Within r²SCAN, the (11-20) surface of Ru2Ni2Cu3 (R3m) (3.9 Å film) (remark: doubtful) is found to have a maximum local spin moment of 1.761 μB. Cr2CoGaO6 (R3) was studied in r²SCAN+rVV10 (remark: doubtful: the moment doesn't fit the electron count, so bands are partly filled on this k-mesh), where its maximum local spin moment equals 2.982 μB.